{"formula": "A15 Zr3Au", "xc": "vdW-DF2", "ΔEf [eV per atom]": -0.30}
{"formula": "In3Sc2P5", "sg": "R-3m", "xc": "HSE06", "near-Fermi-level density of states (DOS, window half-width ≈ 0.2 eV) [states/eV per atom]": 0.137}